With HSE12, we obtain for the (101) Sc₃Ir₂Zn surface [P4/mmm, No. 123] (9.1 Å film) (remark: doubtful) a DOS near E_F (about ±0.2 eV) of 0.332 states/eV per atom.